First-principles data

We ran r²SCAN+U on PtCoBiO6 in P-31c, trigonal and found that its interband contribution to ε_2 at 3 eV is 4.1 and its interband contribution to ε_2 at 5 eV is 7.3.
We ran DFT (r2SCAN) on Ga9Pd2La3 in Immm, orthorhombic and found that its interband contribution to ε_2 at 3 eV is 15 and its interband contribution to ε_2 at 5 eV is 9.0.